Computed values

Crystal; Space group; Case; Functional; Result; measured
K₃Ag₃Sb₂; R-3m; -; r2SCAN meta-GGA; ΔEf -0.43 eV atom⁻¹; -
dolomite-type BaTi(BO3)2; R-3; -; r2SCAN meta-GGA; optical permittivity ε_opt 3.85; -
h-ZrRuP; P-62m; -; r2SCAN+rVV10; ΔEf -1.22 eV atom⁻¹; -
ThTiGe3; P63/mmc; -; r2SCAN meta-GGA; bulk resistivity at room temperature 41.5 μΩ cm; -
magnesium germanium nitride; Pmc2₁; -; r2SCAN meta-GGA; total magnetic moment per atom 0.00 μB per atom; -
LuNiAs; P-62m; -; a learned potential, Reuss's bound at 300 K, on a structure that the potential relaxed and DFT didn't; MLFF Reuss bound on the bulk modulus at room temperature 118.3 GPa; -
Ca2GaAlSi2; Imm2; -; anisotropic Eliashberg theory in PBEsol; Tc obtained by solving the anisotropic Eliashberg equations 6.6 K; -
CeRh; Cmcm; -; r2SCAN meta-GGA; volume per atom 21.6 Å^3/atom; -
Zn₂(SO₄)S; P2₁; -; r2SCAN meta-GGA; ΔEf -1.36 eV atom⁻¹; -
Sr2Ca2SnSe5; C2; -; r2SCAN meta-GGA; "mass density 4.47 g cm⁻³; energy relative to competing phases 32 meV per atom; cohesion energy 4.30 eV atom⁻¹"; -
ZnBe₂WN₄; Pc; -; r2SCAN meta-GGA; ΔEf -0.77 eV atom⁻¹; -
MgGa₂Br₈; P-3m1; -; HSE06 hybrid DFT; calculated min. direct gap 3.25 eV; -
molybdenum dioxide; Pbcn; -; r2SCAN meta-GGA; ΔEf -2.06 eV atom⁻¹; MoO2 (P21/c): formation enthalpy = -140 kcal/mol
Zr(SeO3)F2; Pnma; window: 700 1400; r2SCAN meta-GGA; "dominant Raman peak position (700–1400 cm⁻¹ window) 912 1/cm; Raman efficiency of the most intense line between 700 and 1400 cm⁻¹ 70.2 10⁻⁹ per cm and steradian; Raman efficiency summed over all non-longitudinal modes between 700 and 1400 cm⁻¹ 91.2 10⁻⁹ per cm and steradian; area of the dominant Raman band in the 700–1400 cm⁻¹ window normalised to the whole-spectrum area 10 %; highest zone-centre vibrational wavenumber excluding the longitudinal-optical (LO) shift 912 1/cm"; -
InSnTeI; Pmn2₁; -; r2SCAN+rVV10; total magnetic moment per atom 0.00 μB per atom; -
Pb₃Te₂Se; P-3m1; -; HSE06 hybrid DFT; calculated band gap Eg 0.99 eV; -